DFT results

Task: estimate the HSE06 on r²SCAN+rVV10 geometries result for scandium-doped wurtzite AlN (41.7% of cation sites) with dopants only in alternate basal planes (stress-free, Al28Sc20N48 cell, uniform polarization reversal through the layered hexagonal structure) (remark: not checked against measurements).
Answer: polarization switching barrier 77.0 meV per formula unit

Task: estimate the r2SCAN meta-GGA result for interstitial Ag in ZnInGaO4 (R3m).
Answer: Q_Bader(Ag), q = +3 0.97 e, Q_Bader(Ag), q = +2 0.80 e and Q_Bader(Ag), q = +1 0.53 e

Task: estimate the transition-state theory on PBE0-D3(BJ) on r²SCAN+rVV10 geometries result for one CH4 molecule in organosilicate glass (SiCOH) with CH3/Si = 1/3 (Si30C10O55H30 model) (remark: not checked against measurements; the glass is a bond-switching model; uncertain by an order of magnitude or more; a real film may be far more permeable; in some cells a lower path may be missing).
Answer: common logarithm of the infinite-dilution permeability in mol m⁻¹ s⁻¹ Pa⁻¹ at T = 25 °C (median of 5 supercells) -25.6, common logarithm of the infinite-dilution permeability in mol m⁻¹ s⁻¹ Pa⁻¹ at T = 200 °C (median of 5 supercells) -21.5 and common logarithm of the infinite-dilution permeability in mol m⁻¹ s⁻¹ Pa⁻¹ at T = 400 °C (median of 5 supercells) -19.3

Task: estimate the PBEsol ΔSCF on r²SCAN+rVV10 geometries result for an O atom (bonded to H and C, and to Zn of the surface; donating an H bond to O) of intact adsorbed MeOH on hydroxyl-covered wurtzite-type ZnO(0001) bearing 5.6 bridge-bonded OH groups per square nanometer (coverage 0.92 per nm²) (remark: not checked against measurements; the slab has an unscreened polarization field; a bond of the surface opens).
Answer: ΔBE(O 1s) vs. O bonded to H and C in MeOH(g) -3.15 eV

Task: estimate the rev-vdW-DF2 result for SiF4/Ir(211).
Answer: change in zero-point vibrational energy (ZPVE) upon adsorption 0.02 eV, net adsorbate charge (Bader partitioning of the electron density) -0.06 e, ΔWF on adsorption, 1.09 nm² per adsorbate -0.06 eV and highest-frequency harmonic mode of the adsorbate 983 cm^-1

Task: estimate the HSE06 hybrid DFT result for interstitial F in YAl3N4 (Cm) (an ordered alloy) (remark: the guest may have taken a host atom's site; this charge state isn't settled).
Answer: shortest F–Al bond length, q = +3 1.91 Å

Q: What does r²SCAN on HSE06 geometries give for Ga_Si–N_O in α-quartz silica (P3221) (charge 0, spin 1, about C1 symmetry, nucleus: O with 2 Si at 1.59 to 1.63 Å, 2.7 Å from the atom with the most spin) (remark: in a test radical the isotropic part was over 25% off the all-electron value)?
A: The Fermi contact hyperfine coupling a_iso of ¹⁷O is -3.59 MHz and the ¹⁷O anisotropic hfi parameter (A∥ − a)/2 is -1.37 MHz.

Q: What does GGA-PBEsol give for intergranular sulfur diffusion along the Σ3(111)[1-10] symmetrical tilt boundary in fcc copper (remark: the same calculation in r2SCAN missed its lab check)?
A: The energy of substitutional S above the most favourable S configuration there is 0.00 eV, the substitutional sulfur–copper vacancy pair energy relative to the most stable sulfur state there is 0.86 eV and the ΔE_int for S (interstitial or interstitialcy, relative to the most stable S state there) is 1.98 eV.

Task: estimate the PBE0-D3(BJ)/SMD//B3LYP-D4 result for water attack on cluster-modeled InAs (InCl2(H2O)-AsH2) with In-As bond rupture in aqueous solution (3 further explicit waters, in pure water, hydrolysis) (remark: this method missed its lab check; the metal has fewer neighbors than in many solids, so may react far more easily than its film; the metal may hold too few waters; ωB97M-V's barriers on metals are below measured ones).
Answer: Gibbs free energy barrier at 25 °C (largest rise from the reactants or any preceding minimum) 75.3 kJ/mol and log10(k_Eyring/s⁻¹) per bond at 25 °C in pure water -0.4

Task: estimate the HSE06 hybrid DFT result for polar orthorhombic (Pca21) HfO2 with Sm on 6.25% of the cation sites and compensating vacancies on 1.56% of the O sites (stress-free, one quasi-random Hf30Sm2O63 cell, single domain, axis 1 the long one and 3 along the polarization as counted from fluorite) (remark: not checked against measurements).
Answer: piezoelectric strain constant d33 -1.8 pm/V, piezoelectric strain constant d31 -3.9 pm/V, piezoelectric strain constant d32 -1.7 pm/V, piezoelectric strain constant d15 -4.1 pm/V, piezoelectric strain constant d24 5.4 pm/V and d33,f with in-plane substrate clamping, along c -3.41 pm/V

Q: What does r²SCAN+rVV10//rev-vdW-DF2 give for dissociation of adsorbed CH2OH into HCHO* and H* on Si-terminated TaSi2(10-12) (remark: the same calculation in rev-vdW-DF2 missed its lab check)?
A: The Ea from the adsorbed reactant is 0.89 eV.

Task: estimate the LAK on r²SCAN geometries result for an O atom (bonded to 2 In, 1 Ga and 1 Zn; 2.57 Å from the defect) at an O vacancy holding one H (charge -1; as H on metal; the missing O was bonded to 1 Ga and 2 Zn; nearest metals In at 1.6 Å, In at 1.8 Å, Zn at 1.9 Å, Zn at 3.5 Å and In at 3.6 Å) in amorphous multicomponent oxide with In, Ga and Zn cations in a mole ratio of 5:1:3 (remark: such values missed their lab check; a learned potential made the glass; it may ionize in a larger cell; metals trap two of the electrons, and in HSE06 such forms are almost never as stable as charge +1).
Answer: ¹⁷O quadrupolar coupling constant C_Q 2.22 MHz